First-principles data

Formula	Symmetry	System	Method	Result
PbSnO3	Pm-3m	on the lattice of PbTiO3	r2SCAN+rVV10	hole mass (harmonic mean over directions) 0.649 m_e
ScHfN	No. 187	-	PET-MAD-S 1.6 (machine-learned potential)	volume 15 Å³ per atom
In3NAsSb	No. 8	Cm order with 67% unlike pairs	SevenNet-0 (machine-learned potential)	formation energy 0.1 eV per atom
Mn6CN2	No. 162	at 10 GPa	DFT-HSE06	theoretical band gap 0.0 eV